At the RPBE level, the (131) surface of Pd5Cd (Cmmm) shows an energy of hydrogen adsorption with the revised Perdew–Burke–Ernzerhof (RPBE) functional of -0.48 eV, an energy of sulfur adsorption with the revised Perdew–Burke–Ernzerhof (RPBE) functional of -1.29 eV and a ΔE_H* − ΔE_S* (RPBE) of 0.80 eV.

At the r2SCAN+U+rVV10 level, Ni2Mo3O11 (P-1) shows a largest atomic magnetic moment of 1.68 Bohr magnetons, a μ0M of 0.00 T and an energetic preference for ferromagnetism over the lowest-lying alternative ordering of -8.3 meV per magnetic atom.

According to r2SCAN+rVV10, CaAg2SnO4 (C2/c) has a ρ of 6.09 g/cm3, a ΔE vs. competing phases of 20 meV/atom and a cohesion energy of 4.58 eV atom⁻¹.

At the PET-MAD, on structures that it relaxed and DFT didn't level, a CuPt2O3(11-2) slab (P2/m) (remark: on (11−2), O next to Pt, H to O) shows a MLIP energy of adjacent coadsorbed H2O fragments (MLIP-relaxed structures) of -0.94 eV.

At the r2SCAN+rVV10 level, Sc2(SeO3)3 (P6_3/m) shows a heat of formation of -2.0 eV atom⁻¹. Experimentally, Sc2(SeO3)3 (amorphous) has a formation enthalpy of -660.91 kcal/mol (298 K, solution calorimetry).

At the the study of adsorption in HSE06 (starting from r2SCAN's structures) level, a V14Ge7C8(0001) slab (P-6m2) shows a ΔE_ads(CO) at the HSE06 level of -0.19 eV.

According to DFT-PBEsol, Zr6AgAu2 (Fmmm) has a modulus of rigidity (G) of 43 GPa and an E of 117 GPa.

At the DFT-r2SCAN level, Sc3C2 (C2/m) (remark: the magnetic order is undecided) shows a largest atomic magnetic moment of 0.10 Bohr magnetons, a μ0M of 0.14 T and a modulus of the electron spin polarization P(EF) of 66 %.

At the DFT-r2SCAN level, a TiTa3Si2(111) slab (Cmmm) shows a workfunction of 3.8 eV.

According to PET-MAD, a RbRa27In24OSe19(001) slab (Cm) has a ΔE_ads of undissociated H2 (relaxed and computed with an ML potential) of -0.10 eV.

At the r2SCAN+U level, Bi2NiO6 (P321) shows an average volume per atom of 12 Å^3/atom.

According to r2SCAN+D4, AlTe3 (P-3m1) has a bulk elastic modulus of 27 GPa.